Simulation summary

SnSi2As4 (space group P-42m)
functional: r2SCAN shifted to the HSE06 gap
refractive index extrapolated to infinite wavelength: 3.80
electronic dielectric constant: 14.4
optical constant n at 589 nm: 4.30
long-wavelength refractive-index anisotropy: 0.275
optical birefringence at 589 nm: 0.132
threshold energy for direct absorption of 1 per micrometer: 0.85 eV

Tl3La2DySe6 (space group C2/m)
functional: r2SCAN+rVV10
formation energy: -1.63 eV/atom

Ni6ZnP (space group R-3m)
functional: DFT (r2SCAN)
density of states at the Fermi energy: 0.73 per eV per atom

SrMg2Cu4 (space group I4/mcm)
functional: DFT (r2SCAN)
average Bader charge of Sr: 1.30 e
average Bader charge of Mg: 1.44 e
average Bader charge of Cu: -1.04 e

Th5GeSe4 (space group Immm)
functional: r2SCAN+rVV10
wavelength at the reflectance minimum: 450 nm
minimum reflectance of the dip: 27 %

Y2Ni (space group C2/m)
functional: DFT (r2SCAN)
density of states at the Fermi energy: 0.85 per eV per atom

ScTaFe2 (space group P4/mmm)
functional: DFT (r2SCAN)
Sc 3d contribution to N(EF) in states per eV per Sc atom: 0.19
Ta 5d contribution to N(EF) in states per eV per Ta atom: 0.14
Fe 3d contribution to N(EF) in states per eV per Fe atom: 0.29

K2ZnSnTe4 (space group I-42m)
functional: hybrid DFT (HSE06)
computed minimum direct band gap: 1.60 eV
computed band gap including spin-orbit coupling: 1.12 eV
computed spin-orbit-corrected direct band-gap energy: 1.60 eV

Ba2Be2UO6 (space group R-3m)
functional: r2SCAN+U shifted to the HSE06 gap
computed E_onset − Eg: 0.27 eV
threshold energy for direct absorption of 10 per micrometer: 6.30 eV
direct absorption coefficient at 589 nm: 0.00 per μm
limiting efficiency of a 0.5-micrometre-thick solar cell based on the direct absorption spectrum: 4.1 %

CaBi2PdO6 (space group R3)
functional: hybrid DFT (HSE06)
computed minimum direct band gap: 2.51 eV
computed band gap including spin-orbit coupling: 2.25 eV
computed spin-orbit-corrected direct band-gap energy: 2.42 eV

ZrV6P4 (space group P-6m2)
functional: DFT (r2SCAN)
Zr 4d orbital occupancy per atom: 3.2
EF-referenced center of mass of the occupied Zr 4d partial DOS: -3.00 eV
V 3d orbital occupancy per atom: 4.1
EF-referenced center of mass of the occupied V 3d partial DOS: -2.13 eV
P 3p orbital occupancy per atom: 3.7
EF-referenced center of mass of the occupied P 3p partial DOS: -4.75 eV

hexagonal Sc3In (space group P63/mmc)
functional: DFT (r2SCAN)
elastic constant C11: 120 GPa
elastic constant C12: 46.6 GPa
elastic constant C13: 35.1 GPa
elastic constant C33: 134 GPa
elastic constant C44: 46.5 GPa

CsUO3Br (space group P21/m)
functional: r2SCAN+rVV10
K/G: 1.79
longitudinal elastic wave velocity (vl): 2.91 km s⁻¹
shear wave velocity: 1.65 km s⁻¹
average elastic wave velocity vm: 1.83 km s⁻¹
θD: 191 K
lower limit of lattice thermal conductivity: 0.42 W/m·K

V2FeRu3 (space group P4/mmm)
functional: DFT (r2SCAN)
optical reflectivity R at 450 nm: 63 %
optical reflectivity R at 550 nm: 63 %
optical reflectivity R at 633 nm: 59 %
optical reflectivity R at 650 nm: 59 %

TiAu4In (space group Pmmm)
functional: DFT (r2SCAN)
bulk resistivity times mean free path along the axis where the product is largest: 31.9 ×10⁻¹⁶ Ω m²
spin polarisation of the current: -32 %

C3H7NO7Zn (space group P2_12_12_1)
functional: hybrid DFT (HSE06)
computed Eg: 6.31 eV

NaBaCrH6 (space group F-43m)
functional: DFT (r2SCAN)
mean Cr spin moment together with the spin it induces in its surroundings: 3 μ_B

Ba2NdSbO6 (space group R-3)
functional: r2SCAN shifted to the HSE06 gap
no(589 nm): 1.98
refractive index nc at 589 nm: 1.96

BaAm2Si2S8 (space group Cc)
functional: DFT (r2SCAN)
average Bader charge of Ba: 1.54 e
average Bader charge of Am: 1.86 e
average Bader charge of Si: 2.71 e
average Bader charge of S: -1.33 e

KBi3O4I2 (space group Amm2)
functional: r2SCAN + spin-orbit coupling
band gap Eg including spin-orbit coupling (r2SCAN): 1.63 eV

ZnNiTcO4 (space group P1)
functional: r2SCAN+U
energy above the hull (EAH): 58 meV per atom
calculated density: 6.27 g cm⁻³

Ti8C3N2 (space group C2/m)
functional: DFT (r2SCAN)
unscreened plasma frequency: 2.66 eV
Fermi-surface rms average of vF: 2.69 ×10⁵ m/s
ρλ: 20.0 ×10⁻¹⁶ Ω m²
minimum unscreened plasma frequency: 2.07 eV
maximum Drude plasma frequency: 3.13 eV
ρλ product along the best axis: 14.9 ×10⁻¹⁶ Ω m²

In3SnO6 (space group R-3)
functional: DFT (r2SCAN)
remark: metallic, and in good metals electrons carry most of the heat
κe (Wiedemann–Franz, 300 K): 44 W/m·K
K/G: 2.94
longitudinal elastic wave velocity (vl): 5.66 km s⁻¹
shear wave velocity: 2.74 km s⁻¹
average elastic wave velocity vm: 3.08 km s⁻¹
θD: 385 K
lower limit of lattice thermal conductivity: 1.1 W/m·K

LaRhPtGa2 (space group P4/nmm)
functional: DFT (r2SCAN)
density of states at the Fermi energy: 0.75 per eV per atom